First-principles data

Within PBE+D3(BJ), MgBr₂ in P3̄m1, no. 164 (at the lattice parameters of MgCl₂) is found to have a calculated band-gap energy of 4.79 eV.